Calculated properties

Tl2ZrF6 (P-3m1), (10-10)-oriented surface, 15.8 Å slab
functional: PET-OMAD-S (machine-learned potential)
surface energy σ: 0.12 J/m2

LuCuSi (P6_3/mmc), (11-20)-oriented surface, 8.1 Å slab
functional: r2SCAN+SOC
remark: doubtful: it includes the strain energy of another functional's geometry
surface energy σ: 1.81 J/m2